Computed values

tetragonal Hf-Co-Au compound HfCo2Au (space group P4/mmm) | r²SCAN | mean density of states in a window of roughly ±0.4 eV centred on E_F: 0.408 states/eV per atom | spin polarisation near the Fermi level: -48.20 % | max. atomic spin moment m_s: 0.787 Bohr magnetons
Ni4TiGe3 (space group Im-3m) | GGA-PBEsol | volume per atom: 12.4 Å³ per atom
orthorhombic TiPd martensite, biaxially strained by -1.2% in the (100) plane | HSE12 | computed electronic band gap: 0.00 eV
hexagonal HfNbAsP (space group P6_3mc), keeping the HfZrAsP lattice | MS2 | computed electronic band gap: 0.00 eV